Simulation summary

formula  space group  system  expt.  functional  remark  work function Φ [eV]
orthorhombic HfSi (hafnium monosilicide)  Pnma  (101) surface, outer planes as cut: Hf/Si/Si/Si at depths of 0.0/0.1/0.4/1.2 Å, axes: 6.9 × 3.8 × 5.2 Å  -  optB88-vdW//rev-vdW-DF2  not checked against measurements  4.30
tetragonal NbAl₃ (niobium trialuminide)  I4/mmm  (213) surface, outer planes as cut: Nb/Al/Al/Al at depths of 0.0/0.4/0.7/1.1 Å, axes: 3.8 × 3.8 × 8.6 Å  -  RPBE//rev-vdW-DF2  not checked against measurements  3.69
cubic NiSi₂ (nickel disilicide)  Fm-3m  (100) surface, outer planes as cut: Si2/Ni/Si2/Ni at depths of 0.0/1.4/2.7/4.1 Å  NiSi2 (Fm-3m): work function 5.03 eV  rev-vdW-DF2  not checked against measurements  4.94
hexagonal Ru (ruthenium metal)  P6₃/mmc  (10-12) surface, vicinal, unreconstructed, terrace plane: (10-11), terrace termination: short d_12, edge termination: lowest PBEsol energy, min. CN: 7 (Ru)  Ru (hexagonal close packed, P63/mmc): work function 4.71 eV  DFT (PBEsol)  not checked against measurements  4.69